Within DD-PBE0, MgCdO2 (R-3m) (+2% biaxial strain in the (0001) plane, other dimensions held) is found to have a theoretical energy gap of 2.96 eV. TiHfCN (Pmm2) was studied in HSE, where its theoretical energy gap equals 0.00 eV. Within HSE, MgCa2S3 (Immm) is found to have a theoretical energy gap of 3.66 eV. MgSiO3 (R32) was studied in evGW@r2SCAN, where its theoretical energy gap equals 8.95 eV. When MgSiO3 (enstatite, Pbca) is measured, the band gap is 8.8 eV (300 K, normal-incidence specular reflectance).